Formula	Symmetry	Theory	Remark	Result
Co3Au	#221	EAM (force field)	without LO-TO splitting	ω_max(Γ) 249 cm⁻¹
MgCd5Se5Te	#8	PBEsol	-	cell length a 14.38 Å; b 4.348 Å; c lattice constant 12.21 Å; mass density 5.331 g/cm3; mean nearest-neighbour distance 2.628 Å; β (conventional cell) 115.1 °